r2SCAN+rVV10 gives the band of the bend of OH bonded to Hf and Si (one mode per cell) at the reacting site after the step O-HfCl3* + iPrOH → O-HfCl2(OiPr)* + HCl (earlier: HfCl4 binds at O-H and loses Cl as HCl) on (101)-oriented alpha-cristobalite SiO2 with 4.9 Q3 Si-OH surface sites per nm² (cell covering 1.6 square nanometres) (remark: such values missed their lab check in r2SCAN+rVV10; the product may have lower forms) a harmonic normal-mode frequency of 1101 cm-1.

r2SCAN+rVV10 gives the band of the antisymmetric Si-O stretch of O bonded to Ga and Si (mixed with the Ga-O stretch of O bonded to Ga and Si; one mode per cell) at the reacting site after the step O-H* + O-SiH3* → (O)2SiH2* + H2 (earlier: SiH3(NiPr2) binds at O-H and loses NiPr2 as HNiPr2) on a-InGaZnO4 with 6.9 surface OH sites per nm² (cell covering 1.2 square nanometres) (remark: such values missed their lab check in r2SCAN+rVV10; one small patch, and a learned potential made the glass; the product may have lower forms) a harmonic normal-mode frequency of 979 cm-1 and a harmonic wavenumber with deuterium substituted for hydrogen of 968 cm-1.

r2SCAN+rVV10 gives the band of the bend of NH bonded to two Si (the higher in wavenumber of 2 such; one mode per cell) at the reacting site before the step O-H* + Hf(NMe2)4 → O-Hf(NMe2)3* + HNMe2 on β-Si3N4(0001) with 6.0 OH and 6.0 NH per nm² (1.5 nm² cell) (remark: such values missed their lab check in r2SCAN+rVV10) a harmonic normal-mode frequency of 1194 cm-1 and a harmonic wavenumber with deuterium substituted for hydrogen of 1001 cm-1.